Calculated properties

wurtzite Al0.75Sc0.25N in which Zn replaces 8.33% of the cations and O replaces 8.33% of the anions, zero pressure, single Al32Sc12Zn4N44O4 SQS realization, lowest switching path found with all atoms free to move independently, 48 f.u. by r2SCAN+rVV10 (remark: not checked against measurements) => ferroelectric switching barrier 82.0 meV per formula unit
polar orthorhombic (Pca21) ZrO2 with Ca on 3.12% of the cation sites and compensating vacancies on 1.56% of the O sites, ε = 0% (biaxial), (111) film, Zr31CaO63 SQS supercell, uniform P reversal, oxygen moving across the cation planes via a Pbcm structure by r2SCAN meta-GGA (remark: not checked against measurements) => ferroelectric switching barrier 144.0 meV per formula unit, energy of the switched state relative to the initial state, with the dopant sites unchanged 0.0 meV per formula unit, half of the polarisation reversal 2P_s along the c-axis 66.6 μC/cm2
polar orthorhombic (Pca21) Hf0.5Zr0.5O2 with Cd on 6.25% of the cation sites and compensating vacancies on 3.12% of the O sites, zero pressure, single Hf15Zr15Cd2O62 SQS realization, lowest switching path found with all atoms free to move independently, 32 f.u. by r2SCAN meta-GGA (remark: not checked against measurements) => ferroelectric switching barrier 32.9 meV per formula unit
polar orthorhombic (Pca21) HfO2 with Al on 6.25% of the cation sites and compensating vacancies on 1.56% of the O sites, zero stress, single Hf30Al2O63 SQS cell, homogeneous polarization switching with polar and spacer layers interchanged by HSE06 on r2SCAN+rVV10 geometries (remark: not checked against measurements; may be too low, as this method's own top may lie elsewhere; another path to the same state is lower) => ferroelectric switching barrier 38.7 meV per formula unit
wurtzite ZnO with Sr on 16.7% of the cation sites, stress-free, one quasi-random Zn40Sr8O48 cell, uniform polarization reversal through the layered hexagonal structure by HSE06 on r2SCAN+rVV10 geometries (remark: not checked against measurements) => ferroelectric switching barrier 147.9 meV per formula unit
polar orthorhombic (Pca21) HfO2 with Sr on 3.12% of the cation sites and compensating vacancies on 1.56% of the O sites, (111) film at 0% biaxial strain, one quasi-random Hf31SrO63 cell, lowest unconstrained path found for polarization reversal in 32 formula units by DFT (PBEsol) (remark: not checked against measurements) => ferroelectric switching barrier 46.7 meV per formula unit
polar orthorhombic (Pca21) Hf0.5Zr0.5O2 with Y on 6.25% of the cation sites and compensating vacancies on 1.56% of the O sites, (001)-oriented film at -2% epitaxial strain, biaxial, one Hf15Zr15Y2O63 special quasirandom structure, uniform switching in which polar layers become spacers and vice versa by DFT-LDA (remark: not checked against measurements) => ferroelectric switching barrier 43.4 meV per formula unit, energy of the switched state relative to the initial state, with the dopant sites unchanged 24.3 meV per formula unit, half of the polarisation reversal 2P_s along the c-axis 55.5 μC/cm2
polar orthorhombic (Pca21) HfO2 with Nd on 6.25% of the cation sites and compensating vacancies on 1.56% of the O sites, zero stress, single Hf30Nd2O63 SQS cell, homogeneous polarization switching with polar and spacer layers interchanged by HSE06 on r2SCAN+rVV10 geometries (remark: not checked against measurements; may be too low, as this method's own top may lie elsewhere; another path to the same state is lower) => ferroelectric switching barrier 47.7 meV per formula unit
polar o-Hf0.5Zr0.5O2 co-doped on the cation sublattice with In (12.5%) and Ta (12.5%), stress-free, one Hf12Zr12In4Ta4O64 SQS, homogeneous ferroelectric reversal, oxygen shifting across the cation planes via the Pbcm phase by DFT-LDA (remark: not checked against measurements) => ferroelectric switching barrier 137.8 meV per formula unit, energy of the switched state relative to the initial state, with the dopant sites unchanged 1.2 meV per formula unit, half of the polarisation reversal 2P_s along the c-axis 67.5 μC/cm2
polar orthorhombic (Pca21) Hf0.5Zr0.5O2 with Lu on 6.25% of the cation sites and compensating vacancies on 1.56% of the O sites, zero pressure, single Hf15Zr15Lu2O63 SQS realization, lowest switching path found with all atoms free to move independently, 32 f.u. by r2SCAN+rVV10 (remark: not checked against measurements) => ferroelectric switching barrier 41.3 meV per formula unit
polar o-ZrO2 co-doped on the cation sublattice with Gd (6.25%) and Nb (6.25%), stress-free, one Zr28Gd2Nb2O64 SQS, homogeneous ferroelectric reversal, oxygen shifting across the cation planes via the Pbcm phase by DFT-LDA (remark: not checked against measurements) => ferroelectric switching barrier 122.4 meV per formula unit, energy of the switched state relative to the initial state, with the dopant sites unchanged 0.6 meV per formula unit, half of the polarisation reversal 2P_s along the c-axis 66.0 μC/cm2
wurtzite GaN containing 4.17 at.% boron relative to total cations, (0001) thin film, in-plane biaxial strain 0%, one Ga46B2N48 quasirandom supercell, homogeneous ferroelectric switching along the path through the planar h-BN-like configuration by DFT (PBEsol) (remark: not checked against measurements) => ferroelectric switching barrier 517.1 meV per formula unit, energy of the switched state relative to the initial state, with the dopant sites unchanged 0.0 meV per formula unit